Simulation summary

RuH(CO)2⁻ + CO channel of dissociative attachment to RuH(CO)3 in the gas phase; ωB97M-V//ωB97X-D3(BJ) (remark: not checked against measurements; unsure, as CCSD(T) disagrees); thermodynamic threshold (T = 0 K) -0.02 eV
Al(N(CH3)3) adsorbed on Cu(111); optB88-vdW//rev-vdW-DF2 (remark: the same calculation in rev-vdW-DF2 missed its lab check); energy of formation from Al(s), CH4(g), NH3(g) and H2(g) 1.49 eV
c-BAs, Mg_i, q = +2, no scattering by free electrons or holes; HSE06 (partly with r2SCAN force constants) + T-matrix and Boltzmann transport (remark: the same calculation in r2SCAN missed its lab check on dopants that give free carriers; from a small supercell, whose images affect the defect strongly); defect concentration giving Δκ_L/κ_L,0 = −10% at 300 K 3.9e+17 cm^-3; defect concentration giving Δκ_L/κ_L,0 = −50% at 300 K 4.5e+18 cm^-3
low-density amorphous structure of InGaZnO4 at 5.24 grams per cubic centimetre, In atom (bonded to 6 O; 2.99 Å from the defect) at interstitial H (charge -1; as a hydroxyl; nearest metals Zn at 2.4 Å, In at 2.6 Å, In at 3.0 Å, Ga at 3.2 Å and Ga at 3.2 Å); LAK on r2SCAN geometries (remark: such values missed their lab check, which had only other elements; a learned potential made the glass; metals trap two of the electrons, and in HSE06 such forms are almost never as stable as charge +1; includes a lasting rearrangement of the glass); ¹¹⁵In C_Q -305 MHz
hydroxylated monoclinic ZrO2(-111) surface (4.5 bridging OH/nm²), surface Zr atom (bonded to 6 O, and to S of the adsorbate; 1.8 Å below the adsorbate-free surface's top heavy atom; one of 2 alike) beside reacted H2S (split into SH (on Zr) and H (on O)), adsorbate coverage of 0.75 per nm²; r2SCAN+rVV10 (remark: other products may be lower); shortest Zr-O bond distance 2.06 Å; longest Zr–O bond length 2.22 Å; Zr–S bond length to the adsorbate 2.78 Å
5-layer stack of MoS2 in AbA CaC AbA BaB AbA stacking, site order: bottom to top, uppercase = anion; optB86b-vdW (remark: not checked against measurements); computed energy gap 0.98 eV
gas-phase dissociation [(LiBr)2]⁻ (rearranged) → LiBr⁻ + LiBr; ωB97M-V//ωB97X-D3(BJ) (remark: not checked against measurements); D(0 K) 1.63 eV
surface reaction Zn(C2H5)2(ads) + MoF6(ads) → Zn(C2H5)2F(ads) + MoF5(ads) on Mo(110); harmonic transition-state theory on optB88-vdW//rev-vdW-DF2 (remark: the same calculation in rev-vdW-DF2 missed its lab check on barriers; an adsorbed state has a lower form, perhaps behind a barrier; the path may rise further; only an estimate, as no saddle converged; further bonds break past the saddle); 200 °C forward rate constant per site at unit coverages, log10(k/s⁻¹) 11.5; 300 °C forward rate constant per site at unit coverages, log10(k/s⁻¹) 11.7; 400 °C forward rate constant per site at unit coverages, log10(k/s⁻¹) 11.8
the reaction Co(CO)* → Co* + CO* on Co/Si-terminated CoSi(100) precovered with 13.7 Si per nm², 1.17 nm² cell; rev-vdW-DF2 (remark: the barrier may be too high, as the path starts above the reactants' lowest state; the saddle has no imaginary mode on a rigid slab); r(Co···C) of the scissile bond in the transition structure 2.56 Å; net Bader charge of the adsorbate at the transition state -1.21 e; zero-point energy correction to the forward activation energy -0.05 eV
a free-standing (-111) film of 6 cation layers cut from monoclinic (P21/c) HfO2, bare, doped with 1 Ta for Hf and 1 N for O per 44 Å² cell, dopants in the outermost cation layer; r2SCAN+rVV10 (remark: not checked against measurements); solution energy (taking up monoclinic TaON and giving off monoclinic HfO2) 0.088 eV per Ta; change in vacuum-level discontinuity on dopant incorporation (surface near the dopants minus remote surface) -0.28 eV
ordered Sc0.125Al0.875N (space group Cm), Zn_Sc, alloy with ordered site occupancies; r2SCAN with HSE06 band edges (remark: a further charge may be stable; this method missed its lab check); maximum stable charge state, q_max 0.00 e; lowest stable defect charge state -1 e
MoP (space group P-6m2), freestanding NW (wire axis ∥ [0001], D = 1.56 nm), wire stoichiometry Mo21P21, 42 atoms in the 1D unit cell, temperature 300 K, axial current flow; PBEsol + non-self-consistent spin-orbit coupling on rescaled r2SCAN geometries (remark: not checked against measurements; functionals differ widely on its moments; its moments gain little, and may vanish with more k-points; the k-mesh may miscount a channel; run without spin, though it may be magnetic); conductance in the ballistic limit (Fermi energy shifted by -0.2 eV) 15.2 G₀; conductance in the ballistic limit (Fermi energy shifted by -0.1 eV) 15.1 G₀; conductance in the ballistic limit (Fermi energy shifted by +0.1 eV) 10.3 G₀; conductance in the ballistic limit (Fermi energy shifted by +0.2 eV) 11.3 G₀
diamond cubic Si (space group Fd-3m), Hf on Si's site, neutral, Hf relaxed off the site, 1e20 defects/cm³; PBEsol (partly with r2SCAN force constants) + T-matrix and Boltzmann transport (remark: the same calculation in r2SCAN missed its lab check; from a small supercell, whose images affect the defect strongly); lattice thermal conductivity reduction at 300 K 71 %; added lattice thermal resistivity Δ(1/κ_L) at 300 K 19 m K/kW
wurtzite GaN co-doped with Ca (12.5% of cation sites) and Zr (12.5% of cation sites), fully relaxed, single Ga36Ca6Zr6N48 SQS; LDA (remark: not checked against measurements); static k value perpendicular to the c-axis at fixed strain 11.41; ε_zz (static, z ∥ c) at constant strain 13.71
epitaxial Al film lattice-matched in plane to the bare MgO(100) substrate, 3 ML; r2SCAN+rVV10; work function 4.40 eV; d_min between first-ML atoms and substrate O 2.26 Å; atoms-in-molecules (AIM) charge per atom of the first layer -0.09 e; magnitude of the Hirshfeld spin population N↑ − N↓ per atom in the top layer 0.00 μB
gaseous tris(methylcyclopentadienyl)yttrium (Y(MeCp)3), C atom (bonded to H, 2 C and Y; C-C 1.41 to 1.42 Å, C-Y 2.65 Å; one of 6 alike), free molecule; HSE06 ΔSCF on r2SCAN+rVV10 geometries (remark: its lab check passed, but lacked some of these elements); carbon 1s ionisation energy referred to the vacuum level and calibrated against one measured line 289.48 eV; E_B(C 1s) − E_B(C 1s of C bonded to 4 H in gas-phase CH4) -1.36 eV
the reaction CHCHCHCCH* → CHCHCH* + CHC* on Si-terminated IrSi(011) (axes b < a < c); rev-vdW-DF2 (remark: not checked against measurements); energy change of the surface reaction, each species adsorbed on its own 0.38 eV
the reaction cyclo[C(CHC)CHCHCHCHCH]* → cyclo[C(CHC)CHCCHCHCH]* + H* on Ru(0001); RPBE//rev-vdW-DF2; E_TS − E_IS, with the adsorbed reactant as initial state 0.92 eV
In0.5Ga0.5As(110)–Al2O3 interface structure, mean line of the regular As atoms inside the In0.5Ga0.5As in a stack; PBEsol on HSE06 geometries (remark: one small model of the interface; the alloy is an ordered stand-in); standard deviation of the initial-state As 3d core-level shift across atoms 0.05 eV
CoSi2 (space group Fm-3m), 1/2[1-10](111) slip, cut through the narrow interlayer gap, 0.77 Å wide; RPBE on r2SCAN geometries (remark: not checked against measurements); unstable stacking fault energy γ_usf with relaxation only normal to the slip plane 2689 mJ/m²
a free-standing (011) film of 4 cation layers cut from polar orthorhombic (Pca21) Hf0.5Zr0.5O2, polar axis c, Hf and Zr in alternate planes, with 1 × (F⁻ added on the positive face and O replaced by F on the negative face) per 37 Å² cell; HSE06 on r2SCAN+rVV10 geometries (remark: not checked against measurements; the k-mesh can miss a band edge); ionization energy at the positive polar face 9.17 eV; IP on the negative side of the polarization 7.18 eV; electron affinity (positive polarization face) 3.80 eV; electron affinity E_vac − E_C on the side with negative bound polarization charge 1.82 eV; computed energy gap (counting any surface states) 5.37 eV
Pt_2/NH-TiN(111) (full NH layer on the next N sites), most stable 3D or vertical isomer; r2SCAN+rVV10 (remark: an idealized termination); shortest Pt-Pt distance in the cluster 2.36 Å; min. distance to a surface hydrogen atom 2.01 Å; net Bader charge of the cluster -0.49 e; Hirshfeld net spin population N↑ − N↓ of the cluster 1.1 μB; metal–support adhesion energy of the whole cluster, with the free cluster held in its adsorbed shape (positive if bound) 2.37 eV
reaction CH3N* → CH3* + N* on Si-terminated ZrSi2(021) (axes c < a < b); harmonic transition-state theory on RPBE//rev-vdW-DF2; log10 of the forward rate constant in s⁻¹ at 200 °C -6.7; log10 of the forward rate constant in s⁻¹ at 300 °C -3.2; log10 of the forward rate constant in s⁻¹ at 400 °C -0.7; log10 of the backward rate constant in site⁻¹ s⁻¹ at 300 °C and unit coverages -8.8
wurtzite AlN containing 33.3 at.% lutetium relative to total cations, (0001) epitaxial film, biaxial strain of -2%, alloy modelled by one Al32Lu16N48 SQS, spatially uniform P reversal passing through hexagonal BN-like layers; r2SCAN (remark: not checked against measurements); energy barrier to polarisation reversal, ΔE_b 458.6 meV per formula unit; reaction energy of polarization switching, E_final − E_initial, without dopant rearrangement 2.8 meV per formula unit; P_sp (half the switching charge along c) 120.6 μC cm⁻²